With LDA (VWN), we obtain for Ni<sub>9</sub>Pd<sub>2</sub>Pt (space group No. 123) a density of states N(E) averaged over approximately E<sub>F</sub> ± 0.4 eV of 1.585 states/eV per atom, a spin polarisation near the Fermi level of -51.39 % and a highest spin moment of any atom of 0.686 μ_B. With WC, we obtain for As<sub>2</sub>Au<sub>3</sub>Lu (space group No. 12) (on the lattice of LaAu3As2) (remark: doubtful: a control may not isolate what it is meant to, or may not be quite as described) a density of states N(E) averaged over approximately E<sub>F</sub> ± 0.4 eV of 0.348 states/eV per atom. With GGA-PBEsol, we obtain for Cu4Si2SeSTe4 (space group Cm) a density of states N(E) averaged over approximately E<sub>F</sub> ± 0.4 eV of 0.275 states/eV per atom. Calculations on MnTl<sub>12</sub> (space group No. 204) with OFR2 yield a density of states N(E) averaged over approximately E<sub>F</sub> ± 0.4 eV of 0.558 states/eV per atom, a spin polarisation near the Fermi level of -12.08 % and a highest spin moment of any atom of 4.206 μ_B. Calculations on C<sub>6</sub>Ge<sub>2</sub>Si<sub>5</sub>Sn<sub>3</sub> (space group No. 156) (+1.6% biaxial strain in the (0001) plane, other dimensions held) with r²SCAN yield a density of states N(E) averaged over approximately E<sub>F</sub> ± 0.4 eV of 0.100 states/eV per atom. Calculations on Si<sub>2</sub>TiZr (space group No. 25) with GGA-PBEsol yield a density of states N(E) averaged over approximately E<sub>F</sub> ± 0.4 eV of 0.572 states/eV per atom. Calculations on HfS<sub>6</sub>VZr (space group No. 8) (no spin) with r2SCAN+D3(BJ) yield a density of states N(E) averaged over approximately E<sub>F</sub> ± 0.4 eV of 0.607 states/eV per atom and an energy difference E − E<sub>FM</sub> (reference initialized as FM) of 334.9 meV per V atom. With r²SCAN, we obtain for orthorhombic CaVO3 (space group Pnma) a density of states N(E) averaged over approximately E<sub>F</sub> ± 0.4 eV of 0.399 states/eV per atom, a G<sub>Hill</sub> of 112.5 GPa, an E<sub>Hill</sub> of 285.4 GPa, a Poisson's ratio ν<sub>H</sub> in the Hill approximation of 0.269, a longitudinal acoustic velocity (polycrystalline average) of 9.026 km s⁻¹ and a polycrystalline shear wave velocity of 5.074 km s⁻¹. Calculations on Al<sub>2</sub>CuIr<sub>2</sub>MnZr<sub>2</sub> (space group No. 115) (P-4m2 order with 100% unlike pairs) with GGA-PBEsol yield a density of states N(E) averaged over approximately E<sub>F</sub> ± 0.4 eV of 0.529 states/eV per atom. Calculations on CuKS<sub>3</sub>U (space group No. 63) (+1% uniaxial strain along [001]) with PBEsol+SOC yield a density of states N(E) averaged over approximately E<sub>F</sub> ± 0.4 eV of 0.847 states/eV per atom, a highest spin moment of any atom of 1.635 μ_B and a magnitude of the largest atomic orbital magnetic moment of 2.266 μ_B. Calculations on CrFe<sub>4</sub>Pt<sub>18</sub>V (space group No. 139) (-0.8% biaxial strain in the (001) plane) with GGA-PBEsol (remark: not the ground state) yield a density of states N(E) averaged over approximately E<sub>F</sub> ± 0.4 eV of 1.105 states/eV per atom, a spin polarisation near the Fermi level of -13.48 %, a highest spin moment of any atom of 3.324 μ_B, a strain energy E<sub>s</sub> of 2.087 meV per atom and a mean in-plane normal stress in the tension-positive convention of -2.908 GPa. Calculations on HfIr<sub>4</sub>TiZn<sub>2</sub> (space group No. 123) (P4/mmm order with 100% unlike pairs) with r²SCAN yield a density of states N(E) averaged over approximately E<sub>F</sub> ± 0.4 eV of 0.212 states/eV per atom. With mBEEF, we obtain for GeNi<sub>3</sub>PdRu<sub>2</sub>Si<sub>2</sub> (space group No. 40) (at 6 GPa) a density of states N(E) averaged over approximately E<sub>F</sub> ± 0.4 eV of 0.548 states/eV per atom. Calculations on Mo<sub>4</sub>Pd<sub>4</sub>Ti<sub>3</sub>V (space group No. 25) with r²SCAN yield a density of states N(E) averaged over approximately E<sub>F</sub> ± 0.4 eV of 0.641 states/eV per atom and a total energy with respect to the I4mm-ordered phase of -0.238 meV per atom. Calculations on C<sub>8</sub>Hf<sub>2</sub>Ta<sub>3</sub>W<sub>3</sub> (space group No. 10) (on the lattice of Cr3Hf2Ta3C8) with GGA-PBEsol yield a density of states N(E) averaged over approximately E<sub>F</sub> ± 0.4 eV of 0.286 states/eV per atom. Calculations on Al<sub>8</sub>Fe<sub>4</sub>Hf (space group No. 139) (at 5 GPa) with MVS yield a density of states N(E) averaged over approximately E<sub>F</sub> ± 0.4 eV of 0.473 states/eV per atom, a spin polarisation near the Fermi level of -33.48 % and a highest spin moment of any atom of 2.160 μ_B.